DFT results

When subsurface O interstitial in tetragonal MoSi2(110), Mo/Si-terminated (adsorbate density 9.3 O nm⁻² (5/cell), lowest-energy subsurface position of the weakest-bound atom for depths down to 2.15 Å, remaining adsorbates on the surface) is calculated with rev-vdW-DF2 (remark: this method missed its lab check on pure metals; metastable, as a structure with a displaced host atom lies lower), the E_rel with respect to O_ads is 0.81 eV.
We ran RPBE on rescaled rev-vdW-DF2 geometries on subsurface interstitial O under the Al-terminated γ-TiAl(110) surface (indices of the four-atom cell, the most weakly bound atom of an adsorbed layer of 10.2 O atoms/nm² (7 per cell), with the others left on the surface, most stable site 2.15 to 5 Å deep) (remark: the same calculation in rev-vdW-DF2 missed its lab check on pure metals) and found that its E_rel with respect to O_ads is 0.66 eV.